{"formula": "the aqueous cleavage of the Ga-As bond of Ga(OH)2(H2O)-AsH2 (a cluster model of GaAs) by acid hydrolysis with H3O⁺", "case": "3 further explicit waters, etchant at 1 mol/L, hydrolysis", "xc": "ωB97M-V/C-PCM//B3LYP-D4", "remark": "this method missed its lab check; the metal has fewer neighbors than in many solids, so may react far more easily than its film; the metal may hold too few waters; ωB97M-V's barriers on metals are below measured ones", "free energy of activation ΔG_act (25 °C, max. rise from reactants or any prior minimum) [kJ/mol]": 84.2, "lg(k/s⁻¹) per bond from Eyring theory at 25 °C and c(etchant) = 1 mol/L": -2.0}
{"formula": "aqueous cleavage of the Sn-O bond of Sn(OH)3-OSn(OH)3 (a cluster model of SnO2) by oxalic acid", "case": "3 further explicit waters, etchant at 1 mol/L, an alternative to the lowest path found, a path on which the metal first binds the new group", "xc": "LC-ωPBE-D3(BJ)/SMD//B3LYP-D4", "remark": "this method missed its lab check; rough, as a constrained structure stands in for a saddle; the metal has fewer neighbors than in many solids, so may react far more easily than its film; the metal may hold too few waters; ωB97M-V's barriers on metals are below measured ones; forms with a further bridge, which can be much lower, were left out", "free energy of activation ΔG_act (25 °C, max. rise from reactants or any prior minimum) [kJ/mol]": 60.0}
{"formula": "Ge–H bond cleavage by F⁻ in the germanium cluster model Ge(GeH3)2(OH)–H in aqueous solution", "case": "3 further explicit waters, etchant at 1 mol/L, a second alternative to the lowest path found, direct path with no adduct", "xc": "r2SCAN-D4/SMD//B3LYP-D4", "remark": "this method missed its lab check; ωB97M-V's barriers for Ge and SiGe are far above those from measured etch rates", "free energy of activation ΔG_act (25 °C, max. rise from reactants or any prior minimum) [kJ/mol]": 127.5}
{"formula": "aqueous cleavage of the Si-Ge bond of Si(OSiH3)(GeH3)2-GeH3 (a cluster model of SiGe under its native oxide) by F⁻", "case": "3 further explicit waters, etchant at 1 mol/L, associative path", "xc": "LC-ωPBE-D3(BJ)/SMD//B3LYP-D4", "remark": "this method missed its lab check; ωB97M-V's barriers for Ge and SiGe are far above those from measured etch rates", "free energy of activation ΔG_act (25 °C, max. rise from reactants or any prior minimum) [kJ/mol]": 81.0, "lg(k/s⁻¹) per bond from Eyring theory at 25 °C and c(etchant) = 1 mol/L": -1.4}